{"formula": "monoclinic Y2W2Si2C", "sg": "C2/m, #12", "xc": "DFT (r2SCAN)", "imaginary part of the dielectric constant due to interband transitions at 0.5 eV": 46, "imaginary part of the dielectric constant due to interband transitions at 0.75 eV": 32, "imaginary part of the dielectric constant due to interband transitions at 1 eV": 25, "imaginary part of the dielectric constant due to interband transitions at 1.25 eV": 24, "imaginary part of the dielectric constant due to interband transitions at 1.5 eV": 22, "imaginary part of the dielectric constant due to interband transitions at 2 eV": 17}
{"formula": "hexagonal HfPt2Zn3", "sg": "P6/mmm, #191", "xc": "DFT (r2SCAN)", "imaginary part of the dielectric constant due to interband transitions at 3 eV": 9.9, "imaginary part of the dielectric constant due to interband transitions at 5 eV": 8.4}
{"formula": "rhombohedral La6NiRuIn2", "sg": "R-3, #148", "xc": "DFT (r2SCAN)", "imaginary part of the dielectric constant due to interband transitions at 0.5 eV": 68, "imaginary part of the dielectric constant due to interband transitions at 0.75 eV": 48, "imaginary part of the dielectric constant due to interband transitions at 1 eV": 32, "imaginary part of the dielectric constant due to interband transitions at 1.25 eV": 28, "imaginary part of the dielectric constant due to interband transitions at 1.5 eV": 27, "imaginary part of the dielectric constant due to interband transitions at 2 eV": 21}
{"formula": "orthorhombic BaPdIn2", "sg": "Cmcm, #63", "xc": "DFT (r2SCAN)", "imaginary part of the dielectric constant due to interband transitions at 0.5 eV": 59, "imaginary part of the dielectric constant due to interband transitions at 0.75 eV": 39, "imaginary part of the dielectric constant due to interband transitions at 1 eV": 33, "imaginary part of the dielectric constant due to interband transitions at 1.25 eV": 25, "imaginary part of the dielectric constant due to interband transitions at 1.5 eV": 17, "imaginary part of the dielectric constant due to interband transitions at 2 eV": 13}
{"formula": "HfTiPdCu", "sg": "P4mm", "xc": "DFT (r2SCAN)", "imaginary part of the dielectric constant due to interband transitions at 3 eV": 13, "imaginary part of the dielectric constant due to interband transitions at 5 eV": 9.0}
{"formula": "NiCu2Al4", "sg": "I4/mmm", "xc": "DFT (r2SCAN)", "imaginary part of the dielectric constant due to interband transitions at 3 eV": 15, "imaginary part of the dielectric constant due to interband transitions at 5 eV": 7.5}
{"formula": "cubic Co3Sn7", "sg": "Im-3m, #229", "xc": "DFT (r2SCAN)", "imaginary part of the dielectric constant due to interband transitions at 0.5 eV": 43, "imaginary part of the dielectric constant due to interband transitions at 0.75 eV": 67, "imaginary part of the dielectric constant due to interband transitions at 1 eV": 42, "imaginary part of the dielectric constant due to interband transitions at 1.25 eV": 31, "imaginary part of the dielectric constant due to interband transitions at 1.5 eV": 32, "imaginary part of the dielectric constant due to interband transitions at 2 eV": 32}
{"formula": "cubic Ti3In", "sg": "Pm-3m, #221", "xc": "DFT (r2SCAN)", "imaginary part of the dielectric constant due to interband transitions at 3 eV": 14, "imaginary part of the dielectric constant due to interband transitions at 5 eV": 6.1}
{"formula": "rhombohedral Sr2P", "sg": "R-3m, #166", "xc": "r2SCAN+rVV10", "imaginary part of the dielectric constant due to interband transitions at 0.5 eV": 5.4, "imaginary part of the dielectric constant due to interband transitions at 0.75 eV": 4.3, "imaginary part of the dielectric constant due to interband transitions at 1 eV": 3.9, "imaginary part of the dielectric constant due to interband transitions at 1.25 eV": 4.4, "imaginary part of the dielectric constant due to interband transitions at 1.5 eV": 3.7, "imaginary part of the dielectric constant due to interband transitions at 2 eV": 2.6}
{"formula": "tetragonal BaAu8Zn4", "sg": "I4/mmm, #139", "xc": "DFT (r2SCAN)", "imaginary part of the dielectric constant due to interband transitions at 3 eV": 5.0, "imaginary part of the dielectric constant due to interband transitions at 5 eV": 5.2}
{"formula": "Zr4GeSi3", "sg": "Pm", "xc": "DFT (r2SCAN)", "imaginary part of the dielectric constant due to interband transitions at 3 eV": 14, "imaginary part of the dielectric constant due to interband transitions at 5 eV": 11}
{"formula": "tetragonal Sr2Zn5Ga3", "sg": "P-4m2, #115", "xc": "DFT (r2SCAN)", "imaginary part of the dielectric constant due to interband transitions at 3 eV": 12, "imaginary part of the dielectric constant due to interband transitions at 5 eV": 5.0}
{"formula": "LaCoPN", "sg": "P4/nmm", "xc": "DFT (r2SCAN)", "imaginary part of the dielectric constant due to interband transitions at 0.5 eV": 7.5, "imaginary part of the dielectric constant due to interband transitions at 0.75 eV": 7.1, "imaginary part of the dielectric constant due to interband transitions at 1 eV": 5.0, "imaginary part of the dielectric constant due to interband transitions at 1.25 eV": 3.5, "imaginary part of the dielectric constant due to interband transitions at 1.5 eV": 5.2, "imaginary part of the dielectric constant due to interband transitions at 2 eV": 3.8}
{"formula": "tetragonal AuBe12", "sg": "I4/mmm, #139", "xc": "DFT (r2SCAN)", "imaginary part of the dielectric constant due to interband transitions at 3 eV": 24, "imaginary part of the dielectric constant due to interband transitions at 5 eV": 11}
{"formula": "hexagonal CaGaSi", "sg": "P63/mmc, #194", "xc": "DFT (r2SCAN)", "imaginary part of the dielectric constant due to interband transitions at 3 eV": 14, "imaginary part of the dielectric constant due to interband transitions at 5 eV": 7.7}
{"formula": "tetragonal Mg7Au2Sn", "sg": "I4/mmm, #139", "xc": "DFT (r2SCAN)", "imaginary part of the dielectric constant due to interband transitions at 0.5 eV": 51, "imaginary part of the dielectric constant due to interband transitions at 0.75 eV": 38, "imaginary part of the dielectric constant due to interband transitions at 1 eV": 28, "imaginary part of the dielectric constant due to interband transitions at 1.25 eV": 19, "imaginary part of the dielectric constant due to interband transitions at 1.5 eV": 21, "imaginary part of the dielectric constant due to interband transitions at 2 eV": 27}